First-principles data

amorphous GeSe2, reaction Se-Se + H2S → Se-SH + H-Se of one molecule with one Se-Se bond, at one 2.35 Å bond picked as typical, with the attacked Se bonded to 1 Se and 1 Ge, and the leaving Se to 1 Se and 1 Ge at an angle of 94° to the bond by r2SCAN+rVV10 (remark: a learned potential made the glass) => zero-point contribution to the precursor-state energy (referenced to the gas-phase molecule and pristine glass) 0.04 eV, ZPE correction to ΔE_rxn (relative to the separated gas molecule and glass) 0.05 eV
GaN(0001) with Cl at three quarters of a monolayer relative to the top Ga layer, etch step *GaCl2 + *N + HF(g) + HF(g) → *GaCl2-F + *N-H + HF(g), where F is shared with Ga and Ga (HF splitting its H-F bond over GaCl2 and N, with a second HF as the proton's relay), 1.05 nm² cell by RPBE//r2SCAN+rVV10 (remark: not checked against measurements; other bonds change too; the polar slab has an unscreened field) => reaction energy from the separated reactants to the separated products, at the best site found 1.21 eV
monoclinic Ga2O3, vacancy-Ti pair (V_O–Ti_Ga), on the Ga site with 6 O neighbours at a mean 2.00 Å and the O site with 4 Ga neighbours at a mean 2.01 Å, net spin 0 μB at charge +3 and 1 μB at charge +2 by r2SCAN + one-dimensional multiphonon theory with HSE06 coupling (remark: one charge is never the lowest (negative U); the pair isn't bound at some charges; from an extrapolated curve; other routes probably dominate; such values missed their lab check badly, and real capture can be far faster) => direct multiphonon electron capture cross-section at 300 K, charge state +3 5.6e-17 cm²
interstitial O in amorphous In-Ga oxide (In:Ga = 2:1), at a site where it rests at charge 0 as a peroxide ion, with O bonded to Ga at 1.92 Å, In at 2.18 Å, and O bonded to In at 2.15 Å, In at 2.26 Å by DD-PBE0 (remark: a learned potential made the glass; not checked against measurements, and a related check on crystals missed; a single hole may be bound too weakly; one site in one model) => (0/−) defect level below the bottom of the conduction band 0.67 eV, (−/2−) defect level below the bottom of the conduction band 1.61 eV, (0/−) defect level above the top of the valence band 2.55 eV, (−/2−) defect level above the top of the valence band 1.61 eV
V2N [P-31m], O migration by the interstitial mechanism, in the slowest direction, along [001] by r2SCAN + harmonic transition-state theory (remark: not checked against measurements; one saddle of the network is mostly a move of host atoms, with an assumed prefactor) => log₁₀ D (D in m²/s) at 100 °C -41.8, log₁₀ D (D in m²/s) at 400 °C -26.0, log₁₀ D (D in m²/s) at 800 °C -18.7, activation energy for diffusion from the Arrhenius slope at 400 °C 2.61 eV, log₁₀[D₀/(m² s⁻¹)] at 400 °C -6.4
zircon-type O4SiZr, substitutional P impurity at the Si site (P_Si), charge 0, spin 1/2, about Cs symmetry, nucleus: O with 1 P at 1.55 Å and 2 Zr at 2.24 to 2.35 Å, 4.35 Å from the atom with the most spin, mean of 2 alike by r2SCAN on HSE06 geometries (remark: this charge is never the stable one) => ¹⁷O quadrupole coupling constant -5.38 MHz, Voronoi atomic spin population ρ 0.002 electrons
reaction HCOOH* → HCO* + OH* on Ru(10-15) precovered with 1.2 dmbd per nm², 1.69 nm² cell, dmbd: 2,3-dimethylbutadiene by RPBE//rev-vdW-DF2 => reverse barrier referenced to the products adsorbed separately 1.23 eV
surface reaction CH2CO_ads → CH2C_ads + O_ads on single-crystal Rh(100) by rev-vdW-DF2 => length of the breaking C-O bond in the transition state 2.10 angstrom, imaginary frequency of the transition state (magnitude, rigid slab) 372 cm-1, net QTAIM charge on the adsorbate in the transition state -0.80 e, ΔE_ZPE‡ for the forward reaction -0.06 eV
reaction Mo(PhEt)2* → Mo(cyclo[C(CHCH3)CHCHCHCHCH])(PhEt)* + H* on Mo(321) precovered with 7.8 H per nm², 1.67 nm² cell, PhEt: ethylbenzene by harmonic transition-state theory on RPBE//rev-vdW-DF2 (remark: any barrier to entering the layer is left out; may be too fast, as any rise to the separated fragments isn't counted) => base-10 logarithm of the reaction probability per incident gas molecule at 300 °C, if not blocked by the layer 0.0
Sb_Se in free-standing monolayer GaSe by r2SCAN+rVV10 (remark: a lower bound, as the guest's own compounds aren't counted; not checked against measurements) => Ga-rich formation energy for charge state q = 0, with antimony supplied from solid Sb 1.12 eV, Se-rich formation energy for charge state q = 0, with antimony supplied from solid Sb 2.38 eV
amorphous In-Zn oxide (In:Zn = 1:2), O atom (neighbours Zn at 1.96 Å (which has 4 O), In at 2.15 Å (5 O), In at 2.15 Å (4 O), Zn at 2.21 Å (5 O); 2.2 Å from the defect) at an O vacancy (charge +2; the missing O was bonded to 1 In and 3 Zn; nearest metals Zn at 2.0 Å, Zn at 2.1 Å, Zn at 2.5 Å, In at 2.8 Å and In at 2.9 Å) by r2SCAN with half a core hole (remark: such values missed their lab check; a learned potential made the glass; includes a lasting rearrangement of the glass) => defect-induced shift of the same atom's O K-edge onset 0.26 eV, O K-edge absorption centroid shift relative to the same atom without the defect -0.13 eV
rutile TiO2 [P42/mnm], Ru on Ti's site, charge +2, spin 1, about C2 symmetry, nucleus: O with 2 Ti at 1.93 Å and 1 Ru at 2.07 Å, 2.07 Å from the atom with the most spin by r2SCAN on HSE06 geometries (remark: in a test radical the isotropic part was over 25% off the all-electron value) => ¹⁷O isotropic hyperfine coupling constant -0.45 MHz, ¹⁷O dipolar hyperfine coupling T (A∥ = a_iso + 2T) -1.37 MHz
Ir(111) surface with a 1/4 ML (2×2) oxygen overlayer in fcc hollow sites, C atom (in C7H9; bonded to H and 2 C; C-C 1.39 to 1.44 Å) of the adsorbed product of the step Ru(EtCp)2 → Ru(EtCp)* + EtCp*, coverage 0.98 per nm² by PBEsol ΔSCF on r2SCAN+rVV10 geometries (remark: not checked against measurements; the product may have lower forms) => core-level C 1s binding-energy shift (relative to C bonded to H, 2 C and Ru in gaseous Ru(EtCp)2, the lower in binding energy of 2 such, after adding the adsorbate-free surface's work function) -0.66 eV
hydroxylated m-HfO2(001) with 7.6 bridging OH/nm², band of the bend of OH bonded to three Hf (the higher in wavenumber of 2 such; one mode per cell) at the reacting site before the step O-H* + O-HfCl3* → (O)2HfCl2* + HCl (earlier: HfCl4 binds at O-H and loses Cl as HCl; one surface proton had also moved), 1.1 nm² cell by DFT (PBEsol) (remark: not checked against measurements) => infrared band strength per cell for out-of-plane polarisation 24 km/mol
interstitial O near the interface of amorphous HfO2 on amorphous InGa3Zn2O8, 5.9 Å into the amorphous InGa3Zn2O8 from interface 1, bonded to 1 Ga + 1 O + 1 Zn at charge 0, bonded to 3 Ga at charge -2 by TASK (remark: one site in one model; a metastable level in HSE06; the defect moves or rebonds away from this site; its depth differs with its charge; the same calculation in HSE06 missed its lab check) => defect level (0/-1) above EV of a-InGa3Zn2O8 1.07 eV
encounter complex of RhH(PF3)3 and NH3 en route to the oxidative-addition product RhH2(NH2)(PF3)3 in the gas phase, singlet by ωB97X-D3(BJ) => interatomic distance R(N-H) for the bond cleaved during the reaction 1.01 angstrom, MBO(N–H) for the bond broken during the reaction 0.96, r_Rh–N (bond formed during the reaction) 2.21 angstrom, MBO(Rh–N) for the bond formed during the reaction 0.42, r_Rh–H (bond formed during the reaction) 2.75 angstrom, MBO(Rh–H) for the bond formed during the reaction 0.00
pristine Ag(111), ordered monolayer of the amine C8H19N (R-NH2 → RNH2*, R = octyl), 3.97 molecules per nm², 2 per cell by optB88-vdW on rev-vdW-DF2 geometries (remark: not checked against measurements; noisy by about 0.05 eV) => work function of the unfunctionalized surface 4.80 eV
OH(ads) on bare β-phase Si3N4(10-10), coverage 0.76 per nm², intact by r2SCAN+rVV10 => shortest adsorbate–surface O–Si distance 1.62 angstrom, largest change in O-H bond length on adsorption -0.012 angstrom
2H-MoTe2 (P63/mmc) with Se on 1% of the Te sites (2.6×10²⁰ cm⁻³), bulk layered crystal, periodic array of neutral dopants, at the undoped r2SCAN+rVV10 lattice, no spin-orbit coupling by TASK on r2SCAN+rVV10 geometries (remark: the same calculation in HSE06 missed its lab check) => calculated change in the gap between the host-like VBM and CBM on doping 0.002 eV
N-site Pb substitutional in a freestanding hexagonal BN sheet by dielectric-dependent range-separated hybrid r2SCAN (remark: such values missed their lab check) => (2+/+) defect level above the top of the valence band -0.12 eV, ε(+2/+1) vs. vacuum -7.96 eV, (+/0) defect level above the top of the valence band 2.72 eV, ε(+1/0) vs. vacuum -5.13 eV, (0/−) defect level above the top of the valence band 5.23 eV, ε(0/-1) vs. vacuum -2.61 eV
interstitially incorporated Ni in amorphous InGaZnO4, Fermi level at mid-gap by r2SCAN+rVV10 on r2SCAN geometries (remark: not checked against measurements; a learned potential made the glass) => thermodynamically stable charge state 2 e
a 2-atom Rh cluster on Al(111), lowest form found, including any reaction with the surface by r2SCAN+rVV10 (remark: this method missed its lab check; it reacts with the surface, and a lower structure may well be missing) => energy released per atom when isolated adatoms aggregate into the cluster (positive if exothermic) 0.32 eV
Al(CH3CH(CH2)CH3)3(ads) on NiAl(100) (Al termination) by optB88-vdW//rev-vdW-DF2 (remark: the same calculation in rev-vdW-DF2 missed its lab check on binding energies; some starts fell apart, so it may be short-lived) => adsorption free energy in the harmonic approximation at 200 °C and 10 Pa -0.48 eV, adsorption free energy in the harmonic approximation at 300 °C and 10 Pa -0.18 eV, adsorption free energy in the harmonic approximation at 400 °C and 10 Pa 0.13 eV
α-cristobalite SiO2(101) with 4.9 single silanols per nm², reaction O-InMe2* + N2O → O-InMe(OMe)* + N2 (oxidant's insertion; following O-H* + InMe3 → O-InMe2* + CH4; the grafted In is bonded to one O and one OH of the surface), 1.63 nm² cell by HSE06-D3(BJ)//r2SCAN+rVV10 (remark: not checked against measurements) => barrier height ΔE‡ referenced to the adsorbed reactant state 2.30 eV, transition-state energy relative to the separated reactants 2.06 eV, activation barrier for the reverse reaction, starting from the adsorbed products 4.94 eV, overall barrier height including desorption, max(Ej − Ei) over all states i and later states j 2.30 eV
Ge-I, substitutional Se (Se_Ge), in its lowest form at each charge by DD-r2SCAN => (2+/+) defect level above the top of the valence band 0.13 eV, pressure derivative of the (+2/+1) level position above the valence-band maximum 7 meV/GPa, d[EC − ε(+2/+1)]/dP 41 meV/GPa [expt.: Ge (Fd-3m): defect level above the valence band 0.22 eV (single crystal, for Se, double donor, singly ionised Se+ level, Fermi level spectroscopy)]
perovskite CaTiO3 with 4 Bi for Ca and 4 Sc for Ti in 8 formula units, one quasi-random cell, stress-free, space group Cc, pseudocubic axes a ≤ b ≤ c by PBEsol on r2SCAN+rVV10 geometries (remark: not checked against measurements) => average oxygen Born charge along a -2.85 e, mean Born effective charge Z*bb of O -2.85 e, site-averaged BEC of O along c -2.86 e
Al(CH3)F* → Al(CH3)* + F* on Al/Rh-terminated RhAl(110) with 6.9 Al(CH3)/nm² preadsorbed, 1.01 nm² cell by harmonic transition-state theory on rev-vdW-DF2 (remark: this method missed its lab check on clean surfaces' barriers; the layer rearranges into a higher form than its reference, and a lower one may exist; an adsorbed state may be short-lived; the saddle has no imaginary mode on a rigid slab; the surface itself rearranges) => log10(kf/s⁻¹) at 200 °C -2.4, log10(kf/s⁻¹) at 300 °C 0.4, log10(kf/s⁻¹) at 400 °C 2.3
CuYP2S6 monolayer, CuInP2S6 structure type, in a form that is antipolar, with alternate rows of cells reversed, on the polar form's lattice by r2SCAN meta-GGA (remark: not checked against measurements) => relative energy with respect to the polar structure -80.7 meV per 10-atom cell
fluorinated monoclinic ZrO2(-111), with 18.0 F per nm², reaction Zr* + 4 F* + 3 Hacac(g) → Zr vacancy + ZrF(acac)3(g) + 3 HF(g) at a top Zr atom (originally bonded to 6 F; already out on the surface, 6.4 Å from its lattice site), in a rebuilt form of the surface, 1.33 nm² cell by ωB97M-V//r2SCAN+rVV10 (remark: r2SCAN+rVV10 missed its lab check on which materials etch; the surface has many rebuilt forms, and lower ones may exist; the surface is metastable, as it has a lower form) => ΔE_rxn per atom removed (overall reaction) 2.12 eV
the reaction Co(cyclo[CCHCHCHCH])(CO)2* → Co(CO)2* + cyclo[CCHCHCHCH]* on Co/Si-terminated CoSi2(110) by r2SCAN+rVV10//rev-vdW-DF2 (remark: the same calculation in rev-vdW-DF2 missed its lab check) => transition-state energy relative to the adsorbed reactant 0.89 eV
polar orthorhombic (Pca21) HfO2 with Ce on 12.5% of the cation sites, (111) film at 0% biaxial strain, one quasi-random Hf28Ce4O64 cell, lowest unconstrained path found for polarization reversal in 32 formula units by DFT (PBEsol) (remark: not checked against measurements) => barrier height for polarization switching 49.4 meV per formula unit
Cu2O [Pn-3m], vacancy of O next to interstitial H, charge +1 by r2SCAN meta-GGA (remark: the H fills the vacancy) => Cu Bader charge (mean of 4 atoms, 1.6 Å from defect centre) 0.42 e, Bader partial charge q on one copper atom lying 3.4 Å from the defect center 0.57 e, Cu Bader charge (mean of 10 atoms, 3.5 Å from defect centre) 0.57 e, Bader partial charge q on one oxygen atom lying 3.6 Å from the defect center -1.09 e